Computed values

Tersoff (force field) run on 4H-Ge (P63/mmc), +2.25% biaxial strain in the (10-10) plane finished: lowest optical phonon at the zone centre (negative if imaginary) = 74.53 cm⁻¹
MACE-MPA-0+D3(BJ) (machine-learned potential) run on tetragonal BaPbTiSnO₆ (I-4) finished: lowest optical phonon at the zone centre (negative if imaginary) = -41.25 cm⁻¹
r²SCAN+D3(BJ) run on PF5 (I4/m) finished: lowest optical phonon at the zone centre (negative if imaginary) = -402.7 cm⁻¹, mean electronic relative permittivity = 1.935, long-wavelength refractive index (mean over directions) = 1.391, birefringence (extraordinary less ordinary index) = 0.071
r2SCAN run on TaN (P63/mmc) finished: lowest optical phonon at the zone centre (negative if imaginary) = 143.5 cm⁻¹
PBEsol run on anatase titanium dioxide finished: lowest optical phonon at the zone centre (negative if imaginary) = 139.6 cm⁻¹, mean electronic relative permittivity = 6.716; vs measured: electronic permittivity = 6.25 (anatase, single crystal, from square of refractive index)
PET-MAD-S 1.6 (machine-learned potential) run on LuIn2Si (P4/mmm) finished: lowest optical phonon at the zone centre (negative if imaginary) = -76.98 cm⁻¹
PBE run on half-Heusler LuPtBi finished: lowest optical phonon at the zone centre (negative if imaginary) = 114.8 cm⁻¹
revTPSS run on cubic tungsten trioxide, biaxial ε∥ = +2%, (110) plane finished: lowest optical phonon at the zone centre (negative if imaginary) = -369.2 cm⁻¹